Computed values

At the binary-encounter-Bethe (BEB) theory on G0W0 levels//ωB97X-D3(BJ) level, gaseous GaMe(Me-amd) (name: (N,N'-dimethylacetamidinato)(methyl)gallium) (remark: not checked against measurements) shows a total electron-impact ionization cross section at 8 eV of 0.316 Å², a total electron-impact ionization cross section at 10 eV of 1.08 Å², a total electron-impact ionization cross section at 12 eV of 2.08 Å², a total electron-impact ionization cross section at 15 eV of 4.26 Å², a total electron-impact ionization cross section at 20 eV of 9.11 Å² and a total electron-impact ionization cross section at 30 eV of 15.9 Å². According to binary-encounter-Bethe (BEB) theory on G0W0 levels//ωB97X-D3(BJ), gaseous HfCp2(OMe) (name: bis(cyclopentadienyl)(methoxo)hafnium) (remark: not checked against measurements) has a total electron-impact ionization cross section at 8 eV of 0.822 Å², a total electron-impact ionization cross section at 10 eV of 2.13 Å², a total electron-impact ionization cross section at 12 eV of 4.27 Å², a total electron-impact ionization cross section at 15 eV of 8.13 Å², a total electron-impact ionization cross section at 20 eV of 15.4 Å² and a total electron-impact ionization cross section at 30 eV of 25.7 Å². At the binary-encounter-Bethe (BEB) theory on G0W0 levels//ωB97X-D3(BJ) level, gaseous Ru(acac)2 (name: bis(acetylacetonato)ruthenium) (remark: not checked against measurements) shows a total electron-impact ionization cross section at 8 eV of 0.168 Å², a total electron-impact ionization cross section at 10 eV of 1.32 Å², a total electron-impact ionization cross section at 12 eV of 3.12 Å², a total electron-impact ionization cross section at 15 eV of 6.79 Å², a total electron-impact ionization cross section at 20 eV of 15.0 Å² and a total electron-impact ionization cross section at 30 eV of 26.8 Å². According to binary-encounter-Bethe (BEB) theory on Hartree-Fock orbitals with an ωB97M-V threshold, gaseous Cu(nacnac)(C2H4) (name: (N,N'-dimethyl-2,4-pentanediiminato)(ethylene)copper) (remark: not checked against measurements) has a total electron-impact ionization cross section at 8 eV of 0.461 Å², a total electron-impact ionization cross section at 10 eV of 1.14 Å², a total electron-impact ionization cross section at 12 eV of 2.05 Å², a total electron-impact ionization cross section at 15 eV of 3.99 Å², a total electron-impact ionization cross section at 20 eV of 9.08 Å² and a total electron-impact ionization cross section at 30 eV of 17.4 Å².